We ran RPBE//rev-vdW-DF2 on the conversion of adsorbed CHCHCHC(CH)CHC and adsorbed oxygen into adsorbed CCHCHC(CH)CHC and adsorbed OH on Ru(0001) and found that its activation barrier with respect to the separately adsorbed reactants is 1.55 eV.

We ran r2SCAN molecular dynamics on the recoil ejection of GeH2 from the surface of H/Si0.5Ge0.5(100)-(2×1) (1 H per dimer atom) + HCl (1.6 nm⁻²) (kick along the outward normal to the group GeH2 as a whole, which has 1 Ge-Ge and 1 Ge-Si bonds to the surface and whose Ge lies 1.82 Å below the highest atom, 1.22 nm² cell at 0 K, one trajectory after a recoil of 5.786 eV) and found that its perpendicular kinetic energy E_⊥ of GeH2 at 13.99 fs is 4.97 eV, its perpendicular kinetic energy E_⊥ of GeH2 at 29.39 fs is 3.43 eV, its perpendicular kinetic energy E_⊥ of GeH2 at 49.17 fs is 1.85 eV, its perpendicular kinetic energy E_⊥ of GeH2 at 76.61 fs is 0.79 eV, its perpendicular kinetic energy E_⊥ of GeH2 at 117.66 fs is 0.44 eV and its perpendicular kinetic energy E_⊥ of GeH2 at 166.52 fs is 0.34 eV.

When the gas-phase reaction HfCp(NMe2)3 → HfCpH(NMe2)2 + MeN=CH2 is calculated with PBE0-D3(BJ), the imaginary frequency of the transition state (absolute value) is 116 cm^-1, the internuclear distance of the partially broken C-H bond in the activated complex is 2.167 angstrom, the internuclear distance of the partially broken Hf-N bond in the activated complex is 2.650 angstrom and the Hf-H distance of the forming bond at the TS is 1.919 angstrom.

We ran RPBE on rescaled rev-vdW-DF2 geometries on Co/Si-terminated CoSi(100) with one Co atom 3.0 Å below the surface replaced by F (F displaced from the lattice site after relaxation) (remark: the same calculation in rev-vdW-DF2 missed its lab check on pure metals; the clean slab may be magnetic) and found that its energy to replace cobalt with fluorine, using ferromagnetic solid cobalt and gas-phase HF minus ½ H2 as reservoirs is 3.59 eV.